Simulation summary

Compound; Case; Functional; Remark; Result
SiBr3CH3 adsorbed on Si/Ti-terminated C54-TiSi2(131) (axes a < b < c); -; RPBE//rev-vdW-DF2; the same calculation in rev-vdW-DF2 missed its lab check; "adsorption energy (negative if bound) -0.08 eV; formation energy (against CH4(g), SiH4(g), HBr(g) and H2(g)) -1.94 eV"
Cl adatom on Si-terminated IrSi(011) (b < a < c setting); -; rev-vdW-DF2; this method missed its lab check; "adsorption energy (negative if bound) -3.65 eV; formation energy (against HCl(g) and H2(g)) -1.37 eV"
CH4 adsorbed on fluorinated monoclinic HfO2(-111), with 18.3 F per nm²; coverage 0.76 per nm², intact; RPA@PBEsol//r2SCAN+rVV10; "not checked against measurements; the surface is metastable, as it has a lower form"; adsorption energy (negative if bound) -0.12 eV
SiF4 adsorbed on α-cristobalite SiO2(101) with 2.4 OSiMe3 and 2.4 OH per nm²; coverage 0.61 per nm², intact; r2SCAN+rVV10; "not checked against measurements; one of several forms of this termination; at best metastable, as a reacted form is lower in r2SCAN+rVV10"; adsorption energy (negative if bound) -0.44 eV
acetone adsorbed on bare TiN(100); associative (non-dissociative) adsorption at 0.86 nm⁻²; r2SCAN+rVV10; this method missed its lab check; adsorption energy (negative if bound) -1.33 eV
SiCl2 adsorbed on bare Mo(110); coverage 0.89 per nm², intact; vdW-DF2; "the same calculation in r2SCAN+rVV10 missed its lab check; at best metastable, as a reacted form is lower in r2SCAN+rVV10"; adsorption energy (negative if bound) -2.07 eV
atomic O adsorbed on fluorinated α-Al2O3(1-102), with 8.2 terminal F and 8.2 bridging F per nm²; coverage 0.82 per nm²; rev-vdW-DF2//r2SCAN+rVV10; "not checked against measurements; the gap nearly closes, so it's sensitive to the cell and method; the surface is metastable, as it has a lower form; a bond of the surface opens"; "adsorption energy (negative if bound) -1.14 eV; adsorption energy (against half a free O2 molecule) 1.94 eV"
HCHO/Ru(10-11) adsorption system; -; r2SCAN+rVV10//rev-vdW-DF2; the same calculation in rev-vdW-DF2 missed its lab check; "adsorption energy (negative if bound) -2.24 eV; formation energy (against CH4(g), H2O(g) and H2(g)) 0.37 eV"
3-hexyne adsorbed on Co(0001), with a full layer of H in fcc hollows; associative (non-dissociative) adsorption at 1.19 nm⁻²; vdW-DF2; "not checked against measurements; at best metastable, as a reacted form is lower in r2SCAN+rVV10"; adsorption energy (negative if bound) 0.34 eV
atomic Cl adsorbed on bare anatase TiO2(101); coverage 0.86 per nm²; RPBE-D3//r2SCAN+rVV10; not checked against measurements; "adsorption energy (negative if bound) -0.54 eV; adsorption energy (against half a free Cl2 molecule) 0.76 eV"
adsorbed atomic F on Al-terminated RuAl(100); -; r2SCAN+rVV10//rev-vdW-DF2; the same calculation in rev-vdW-DF2 missed its lab check; "adsorption energy (negative if bound) -5.72 eV; formation energy (against HF(g) and H2(g)) -2.05 eV"
SiMe3(OMe) adsorbed on β-Si3N4(0001) with 6.0 NH2 and 6.0 NH per nm²; associative (non-dissociative) adsorption at 0.67 nm⁻²; RPA@PBEsol//r2SCAN+rVV10; not checked against measurements; adsorption energy (negative if bound) -0.33 eV